Simulation summary

## TlCaP3O9 in P-6c2
DFT-r2SCAN results
bulk modulus: 51.6 GPa

## Rb4Ag2SbAs in Amm2, #38
r2SCAN+rVV10 results
bulk modulus: 20.0 GPa

## Y3NiIn3Sn2 in P-62m
DFT-r2SCAN results
bulk modulus: 70.4 GPa

## C8H24Cl4N2Pb in Cmc21, #36
r2SCAN+rVV10 results
bulk modulus: 12.0 GPa

## AlVO4 in Cmcm, #63
DFT-r2SCAN results
bulk modulus: 117 GPa

## Ca2TiRuO6 in P21/c, #14
DFT-r2SCAN results
bulk modulus: 191 GPa

## SrAlON in Pca21, #29
DFT-r2SCAN results
bulk modulus: 114 GPa

## Ba8PdN2 in C2/m, #12
r2SCAN+rVV10 results
bulk modulus: 7.2 GPa

## La2ScMg5 in I4/mmm, #139
DFT-r2SCAN results
bulk modulus: 37.7 GPa

## SrLa2Fe6Si6 in I4/mmm, #139
DFT-r2SCAN results
bulk modulus: 76.9 GPa

## Ba3SrSi2O8 in P-3m1
DFT-r2SCAN results
bulk modulus: 81.6 GPa

## Ti5NbC4 in C2/m, #12
DFT-r2SCAN results
bulk modulus: 191 GPa

## layered perovskite Ca2Nb2O7 in P21, #4
DFT-r2SCAN results
bulk modulus: 121 GPa

## CsDyGeI6 in P312, #149
r2SCAN+rVV10 results
bulk modulus: 8.6 GPa

## GeVTe3 in R-3, #148
r2SCAN+rVV10 results
bulk modulus: 20.9 GPa

## V6PtAl in Pm-3, #200
DFT-r2SCAN results
bulk modulus: 178 GPa

## AgAs3O8 in C2/m, #12
DFT-r2SCAN results
bulk modulus: 20.0 GPa

## Sc3InCN in P-3m1
DFT-r2SCAN results
bulk modulus: 104 GPa

## TiVInC in P-3m1
DFT-r2SCAN results
bulk modulus: 145 GPa

## Ti6Al2N in I4/mmm, #139
DFT-r2SCAN results
bulk modulus: 141 GPa

## BaZrMoN4 in P21/m
DFT-r2SCAN results
bulk modulus: 70.4 GPa

## In(SeO3)F in P21/m, #11
DFT-r2SCAN results
bulk modulus: 74.5 GPa

## VW2Al8 in C2/m
DFT-r2SCAN results
bulk modulus: 141 GPa

## PtGeAs in P21/c
DFT-r2SCAN results
bulk modulus: 136 GPa